Crystal; Symmetry; System; Method; Remark; EA [eV]
(001) KCuS surface; Pnma, #62; slab thickness = 12.4 Å; hybrid DFT (HSE06); -; 2.28
(100) barium zinc oxysulfide surface; Pca21, #29; slab thickness = 15.6 Å; HSEsol; -; 1.91
Ga3PAs2; -; (010)-cut slab, thickness ≈ 10 Å, indexed as {10-10} in the underlying hexagonal cell, Sb substituted for the outermost As; optB86b-vdW; -; 4.02
CuAsO2; P-1, #2; nanosheet, 1-layer; LDA+U; -; 3.06
InAsS3; -; nanosheet; SCAN; -; 4.81
(101) SrBe2N2 surface; I4/mcm, #140; slab thickness = 8.9 Å; SG4; -; 1.95
In2Sb4Te9; Cm, #8; nanosheet, 1-layer; HSE06+D3; doubtful; 4.47
(010) YAsSe surface; Pnma, #62; slab thickness = 7.7 Å; WC; -; 4.69
(100) CdHg3ZnTe5 surface; Imm2, #44; slab thickness = 4.5 Å; DFT-PBEsol; -; 3.64
(110) Ag2BiSbSe4 surface; Imma, #74; slab thickness = 11.4 Å; hybrid DFT (HSE06); -; 3.63
Pb2CdTe3; P-3m1; (10-10) surface, 11.6 Å film; DFT (r2SCAN); -; 4.13
(100) Ba4As2O surface; I4mm, #107; slab thickness = 12.6 Å; SCAN+rVV10; -; 2.23
(10-11) Ca2PbBr6 surface; P-31m, #162; slab thickness = 9.0 Å; hybrid DFT (HSE06); -; 3.02
ZnTiN2; Pna21; (010) surface, 16.2 Å film; HLE16; -; 3.34
(100) ordered CdS0.4Se0.6 surface; C2, #5; slab thickness = 4.7 Å; DFT (LDA); -; 4.55
(001) Cs5HBr4 surface; I4/mmm, #139; slab thickness = 17.6 Å; DFT (r2SCAN); -; 0.71
SrLaAsS; R3m; (11-20) surface, 4.3 Å film; DFT (r2SCAN); -; 2.05
Ge6SnSe8; -; neutral missing germanium atom in a sheet, 30-atom supercell; HISS; -; 4.71
CaPb2O2Cl2; -; indium on the lead site in a sheet, site fraction 1/10; DFT (LDA); doubtful; 4.77
(11-20) GaAl3AsSb3 surface; P3m1, #156; slab thickness = 8.5 Å; DFT-PBEsol; -; 3.93
(110) rutile magnesium fluoride surface; P42/mnm, #136; slab thickness = 13.1 Å; r2SCAN+D4; -; 2.41
germanium phosphide; R3m, #160; nanosheet, 2 layers thick; DFT (r2SCAN); doubtful; 4.48
(11-20) Ga4NP2As surface; P3m1, #156; slab thickness = 5.6 Å; DFT (LDA); -; 4.60
NiSeS; P213; (001) surface, 8.5 Å film; hybrid DFT (HSE06); doubtful; 4.87
(11-20) Ga2AlBAs4 surface; R3m, #160; slab thickness = 7.7 Å; BEEF-vdW; -; 4.32
(100) ordered Mg0.5Zn0.5Se surface; Pmn21, #31; slab thickness = 4.1 Å; hybrid DFT (HSE06); -; 3.01
(10-11) hexalithium uranate surface; R-3m, #166; slab thickness = 15.5 Å; TASK; -; 2.01
(100) RbKSb2S4 surface; C2, #5; slab thickness = 19.0 Å; AM05; -; 2.70
VPt3S2Se6; -; nanosheet; mBEEF; -; 5.20
Na4AgI5; R-3m; (11-20) surface, 6.7 Å film; hybrid DFT (HSE06); -; 2.38
scandium thiophosphate; -; nanosheet; BEEF-vdW; -; 4.78
AgZnAsO4; I-4; (100) surface, 7.5 Å film; DFT (r2SCAN); -; 5.17